DFT results

compound; space group; system; functional; remark; result
Ag3Cu3Sn2; Pm; -; DFT-PBEsol; -; density of states within about 0.2 eV of the Fermi level 0.236 states/eV per atom
W3Re; P2/m; -; WC; -; "density of states within about 0.2 eV of the Fermi level 0.716 states/eV per atom; mean Fermi velocity 6.154 10⁵ m/s"
FeB-type TiSi; -; +1.5% uniaxial strain along [010]; DFT-PBE; -; "density of states within about 0.2 eV of the Fermi level 0.304 states/eV per atom; energy relative to the unstrained cell 2.101 meV/atom; uniaxial stress, positive in tension 3.091 GPa"
MoVN₂; P6̄m2, no. 187; -; DFT-PBE; -; density of states within about 0.2 eV of the Fermi level 0.620 states/eV per atom
WNbS₂Se₂; P3m1, no. 156; -; optB88-vdW; -; density of states within about 0.2 eV of the Fermi level 0.477 states/eV per atom
HfZrTi2Si4; Pm; +2.4% biaxial strain in the (001) plane; revTPSS; -; density of states within about 0.2 eV of the Fermi level 0.284 states/eV per atom
ZnCu₃NiCo₃; P6̄m2, no. 187; at 6 GPa; PW91; -; "density of states within about 0.2 eV of the Fermi level 0.809 states/eV per atom; spin polarisation near the Fermi level -52.60 %; largest spin moment on one atom 1.493 μB"
Sn₂Au₃Pd₃; Pmm2, no. 25; at 12 GPa; DFT-PBEsol; -; density of states within about 0.2 eV of the Fermi level 0.367 states/eV per atom
B2 AuLu; Pm3̄m, no. 221; +3% biaxial strain in the (001) plane; DFT-PBEsol; doubtful: the k-mesh, or the interpolation on it, may be too coarse; density of states within about 0.2 eV of the Fermi level 0.503 states/eV per atom
ordered Ta₀.₅Nb₀.₅Mo₀.₅W₀.₅N₂; Pmm2, no. 25; -; revPBE; -; density of states within about 0.2 eV of the Fermi level 0.400 states/eV per atom
WNb; Pm-3m; -; rev-vdW-DF2; -; "density of states within about 0.2 eV of the Fermi level 0.583 states/eV per atom; mean Fermi velocity 8.241 10⁵ m/s"
AlPd; R3̄m, no. 166; on the lattice of AuAl; DFT-r2SCAN; -; "density of states within about 0.2 eV of the Fermi level 0.367 states/eV per atom; mean Fermi velocity 8.433 10⁵ m/s; shear modulus (Hill average) 27.67 GPa; Young's modulus (Hill average) 73.68 GPa; elastic constant C11 86.71 GPa; elastic constant C12 45.61 GPa"
Mo₂N; R3̄m, no. 166; -; rev-vdW-DF2; -; "density of states within about 0.2 eV of the Fermi level 0.581 states/eV per atom; mean Fermi velocity 4.023 10⁵ m/s"
IrPtRu₃Si₅; P4mm, no. 99; -; optB86b-vdW; -; density of states within about 0.2 eV of the Fermi level 0.380 states/eV per atom
ordered Hg₀.₅Zn₀.₅Te; R3̄m, no. 166; on the lattice of CdZnTe2; DFT-PBEsol; -; "density of states within about 0.2 eV of the Fermi level 0.572 states/eV per atom; mean Fermi velocity 6.649 10⁵ m/s"
δ-WN; P-6m2; -; DFT-r2SCAN; -; "density of states within about 0.2 eV of the Fermi level 0.483 states/eV per atom; mean Fermi velocity 7.413 10⁵ m/s"
ordered TiS₁.₅Se₀.₅; P3m1, no. 156; -; r2SCAN+rVV10; doubtful; density of states within about 0.2 eV of the Fermi level 0.141 states/eV per atom
TiNbN₂; R3m, no. 160; -; DFT-PBE; -; "density of states within about 0.2 eV of the Fermi level 0.551 states/eV per atom; mean Fermi velocity 4.093 10⁵ m/s"
ordered Cd₀.₅Hg₀.₅Te; P6̄m2, no. 187; started as P-6m2; DFT-PBE; doubtful; density of states within about 0.2 eV of the Fermi level 0.223 states/eV per atom
Sn₂HgPb₂Te₅; P4mm, no. 99; -; DFT-r2SCAN; -; density of states within about 0.2 eV of the Fermi level 0.266 states/eV per atom
D022 Al₃Ta; -; at 8 GPa; DFT-PBE; -; density of states within about 0.2 eV of the Fermi level 0.146 states/eV per atom
CoRhNi₂; Fm3̄m, no. 225; -; DFT (LDA); -; "density of states within about 0.2 eV of the Fermi level 1.832 states/eV per atom; mean Fermi velocity 1.908 10⁵ m/s; spin polarisation near the Fermi level -40.93 %; largest spin moment on one atom 1.711 μB"
La₃Si₂; P4/mbm, no. 127; -1.6% biaxial strain in the (001) plane; DFT-PBEsol; -; density of states within about 0.2 eV of the Fermi level 1.120 states/eV per atom
Ni2OSI2; Pmm2; -; LDA (VWN); -; density of states within about 0.2 eV of the Fermi level 0.547 states/eV per atom
Sn₂K₂CS; P3m1, no. 156; -; DFT-PBE; -; density of states within about 0.2 eV of the Fermi level 0.747 states/eV per atom
Nb₂ZrN₃; Immm, no. 71; +1.2% biaxial strain in the (100) plane; LDA (VWN); -; density of states within about 0.2 eV of the Fermi level 0.389 states/eV per atom
Mg2Cu3Au; R-3m; -; DFT-PBE; -; density of states within about 0.2 eV of the Fermi level 0.432 states/eV per atom
PtTiZr₂Si₄; Pm, no. 6; -; DFT (LDA); doubtful: the average over energy may be far from the value at the Fermi level itself, and can even change the other way; density of states within about 0.2 eV of the Fermi level 0.469 states/eV per atom
WP; P6̄m2, no. 187; -; AM05; -; "density of states within about 0.2 eV of the Fermi level 0.374 states/eV per atom; mean Fermi velocity 6.947 10⁵ m/s"
Ni₂CoPtSi₂; P3m1, no. 156; on the lattice of PtPdNi2Si2; DFT (LDA); -; density of states within about 0.2 eV of the Fermi level 0.477 states/eV per atom
RuBaN₂; R3m, no. 160; -; rev-vdW-DF2; -; "density of states within about 0.2 eV of the Fermi level 0.570 states/eV per atom; mean Fermi velocity 2.653 10⁵ m/s"
NbMg₂Te₂; P6₃/mmc, no. 194; -; PBE+D3(BJ); doubtful; density of states within about 0.2 eV of the Fermi level 1.553 states/eV per atom